Computed values

Within r2SCAN meta-GGA, the (120) surface plane of monoclinic Ca5Cu6O12 [P2/c, monoclinic] (5 O termination above 2 O) is found to have a scalar surface stress ½ Tr f (positive if tensile) of 0.4 N/m.